{"compound": "Nb2TiHf3N6 (100) surface", "space_group": "C2/m, #12", "system": "13.4 Å thin film", "method": "GGA-PBE", "average nearest-neighbor distance ⟨d_NN⟩ [Å]": 2.176, "film thickness (nucleus to nucleus) [Å]": 11.45, "shortest interatomic distance d_min [Å]": 2.113}
{"compound": "Pd (palladium)", "space_group": "Fm-3m, #225", "system": "(111) facet, 4.5 Å thin film", "method": "GGA-PBEsol", "average nearest-neighbor distance ⟨d_NN⟩ [Å]": 2.739, "film thickness (nucleus to nucleus) [Å]": 2.248, "shortest interatomic distance d_min [Å]": 2.739}
{"compound": "AlGaS3 (001) surface", "space_group": "C2/m, #12", "system": "13.8 Å thin film", "method": "GGA-PBE", "average nearest-neighbor distance ⟨d_NN⟩ [Å]": 2.298, "film thickness (nucleus to nucleus) [Å]": 12.60, "shortest interatomic distance d_min [Å]": 2.263}
{"compound": "white tin (tin)", "system": "(110) facet, 8.2 Å thin film", "method": "GGA-PBEsol", "average nearest-neighbor distance ⟨d_NN⟩ [Å]": 2.981, "film thickness (nucleus to nucleus) [Å]": 6.224, "shortest interatomic distance d_min [Å]": 2.981}
{"compound": "CaC2 (calcium carbide)", "space_group": "I4/mmm, #139", "system": "(001) facet, 6.3 Å thin film", "method": "r²SCAN", "average nearest-neighbor distance ⟨d_NN⟩ [Å]": 1.674, "film thickness (nucleus to nucleus) [Å]": 4.328, "shortest interatomic distance d_min [Å]": 1.254}
{"compound": "FeNi", "system": "(001) film, thickness ≈ 9 Å, indexed as {110} in the underlying cubic cell, Cu substituted for the outermost Fe", "method": "GGA-PBE", "average nearest-neighbor distance ⟨d_NN⟩ [Å]": 2.451, "vertical distance between the top and bottom atoms [Å]": 7.513, "first-neighbor distance from a substitutional site to the film's host atoms [Å]": 2.492}
{"compound": "ZrGeO4", "space_group": "I41/a", "system": "(001) surface, 5.3 Å film", "method": "GGA-PBEsol", "average nearest-neighbor distance ⟨d_NN⟩ [Å]": 1.832, "film thickness (nucleus to nucleus) [Å]": 4.364, "shortest interatomic distance d_min [Å]": 1.783}
{"compound": "In2B (001) surface", "space_group": "Pnnm, #58", "system": "3.8 Å thin film", "method": "GGA-PBE", "average nearest-neighbor distance ⟨d_NN⟩ [Å]": 2.212, "film thickness (nucleus to nucleus) [Å]": 1.776, "shortest interatomic distance d_min [Å]": 2.212}
{"compound": "CdAgLi2", "system": "(110) film, roughly 9 Å in thickness, outermost Ag sites occupied by Hg", "method": "GGA-PBEsol", "average nearest-neighbor distance ⟨d_NN⟩ [Å]": 2.780, "vertical distance between the top and bottom atoms [Å]": 7.439, "first-neighbor distance from a substitutional site to the film's host atoms [Å]": 2.822}
{"compound": "LaLuO3 (lanthanum lutetium oxide)", "space_group": "Pnma, #62", "system": "(100) facet, 11.8 Å thin film", "method": "LDA", "average nearest-neighbor distance ⟨d_NN⟩ [Å]": 2.167, "film thickness (nucleus to nucleus) [Å]": 10.44, "shortest interatomic distance d_min [Å]": 2.045}
{"compound": "WSeTe", "space_group": "R3m, #160", "system": "sheet, 3L", "method": "PBE+D3(BJ)", "average nearest-neighbor distance ⟨d_NN⟩ [Å]": 2.604, "vertical distance between the top and bottom atoms [Å]": 16.76, "average spacing between adjacent layers [Å]": 6.624}
{"compound": "CoFeAs2 (010) surface", "space_group": "Pmn2_1, #31", "system": "10.4 Å thin film", "method": "GGA-PBEsol", "remark": "doubtful", "average nearest-neighbor distance ⟨d_NN⟩ [Å]": 2.310, "film thickness (nucleus to nucleus) [Å]": 9.811, "shortest interatomic distance d_min [Å]": 2.290}